fcc Rh(111)/TaN(111)/fcc Rh(111) junction with 7 atomic layers of N-terminated rock-salt TaN, layers named in order from the bottom, domain matching 4:3:4 in surface cells, strain within 0.1%, close-packed rows offset in azimuth by 30° then 30° relative to the preceding layer, two leads crystallographically aligned; DFT-r2SCAN (remark: an idealized interface; a layer is distorted or partly rebuilt); interlayer separation, TaN to upper rhodium 2.73 angstrom; nearest-neighbour N–Rh spacing (minimum) between the TaN and the overlying Rh 3.18 angstrom; nearest-neighbour Ta–Rh spacing (minimum) between the TaN and the overlying Rh 2.67 angstrom